Computed values

Within DFT-r2SCAN, substitutional Ag on the Ga site in GaP (gallium phosphide) (net spin moment: 2 μB for charge 0, 1 μB for charge -1) (remark: the spin is unsure; such values missed their lab check) is found to have a lattice relaxation energy in charge state 0, starting from the relaxed structure of charge state -1 of 0.09 eV, a dimensionless Huang–Rhys coupling constant S for the defect relaxing in charge state 0 from its charge -1 geometry of 4.8, an effective phonon energy ħΩ in charge state 0, along the 0/-1 configuration coordinate of 15 meV, a lattice relaxation energy in charge state -1, starting from the relaxed structure of charge state 0 of 0.10 eV, a dimensionless Huang–Rhys coupling constant S for the defect relaxing in charge state -1 from its charge 0 geometry of 5.1 and an effective phonon energy ħΩ in charge state -1, along the 0/-1 configuration coordinate of 16 meV.
Within ωB97X-D3(BJ), the transition state of the gas-phase silylation Al(N(CH3)2)3 + Si2H6 → Al(N(CH3)2)2(SiH3) + SiH3N(CH3)2 (singlet path) is found to have a breaking Al–N bond length of 1.91 Å, an Al–N Mayer BO (bond being broken) of 0.68, a scissile Si–Si bond length of 2.56 Å, a Mayer bond index of the cleaving Si–Si bond of 0.62, a distance between the Al and Si atoms of the bond being made of 2.63 Å and a MBO(Al···Si) for the bond being formed of 0.45.